Simulation summary

Formula	Space group	Case	Theory	Remark	Result	observed
(100) intermetallic VMoPt$_{4}$ surface	C2/m, #12	4.2 Å thick film	DFT-PBE	-	E$_{vac}$ − E$_{F}$ 5.53 eV	-
ScSbSeTe$_{2}$	-	free-standing 2D crystal	DFT-PBE	doubtful	CBM depth below vacuum 4.97 eV	-
intermetallic CoNi$_{4}$Al$_{5}$	P4/mmm, #123	-	DFT-PBEsol	-	frequency of the lowest Γ-point optical mode (negative values denote imaginary frequencies) 102.0 cm⁻¹	-
H$_{4}$SnN$_{2}$F$_{2}$	C2/m, #12	free-standing 2D crystal, 2 ML	vdW-DF-C09	-	CBM depth below vacuum 2.51 eV	-
AlBAsSb	R3m, #160	-	DFT-PBE	-	density of states within about 0.4 eV of the Fermi energy 0.201 states/eV per atom	-
Sn3CGe2	P3m1	-	DFT-PBEsol	-	a 4.062 Å; unit-cell edge length c 10.14 Å	-
cobalt zirconium silicide Co$_{2}$ZrSi$_{2}$	I4/mmm, #139	-	DFT-PBEsol	-	density of states within about 0.4 eV of the Fermi energy 0.554 states/eV per atom	-
(100) tetragonal ZrOS surface	-	10.7 Å thick film	r2SCAN+D3(BJ)-ATM	-	E$_{vac}$ − E$_{VBM}$ 6.16 eV	-
BiSbSeTe2	P21/m	sheet, 1 layer	PBE+D3(BJ)	-	E$_{vac}$ − E$_{VBM}$ 5.11 eV	-
L12 Fe$_{3}$Pt	-	-	DFT-PBE	-	a 3.746 Å; mass density 11.46 g/cm³; average nearest-neighbor distance 2.649 Å; shortest interatomic distance 2.649 Å	a = 3.72 Å
2H-WSSe	-	free-standing 2D crystal, 2 ML	DFT-PBE	doubtful	CBM depth below vacuum 3.24 eV	-
V2AlB2	Cmmm	-	WC	-	density of states within about 0.4 eV of the Fermi energy 0.859 states/eV per atom; near-E$_{F}$ spin polarization 1.74 %; maximum site-projected spin moment 0.347 μ_B	-